DFT results

crystal & method & longitudinal speed of sound in a polycrystal [km/s] & transverse speed of sound in a polycrystal [km/s] & elastic Debye temperature [K] & lab value \\
\hline
rock salt ScN & rev-vdW-DF2 & 9.925 & 6.149 & 898.5 & Debye temperature 721 K \\